First-principles data

PBEsol run on Rb2CdZrO4 (I-4) finished: energy of formation = -2.07 eV/atom
TPSS run on rhombohedral calcium palladium oxide (CaPdO₃) (No. 148) (remark: doubtful: it includes the strain energy of another functional's geometry) finished: energy of formation = -1.48 eV/atom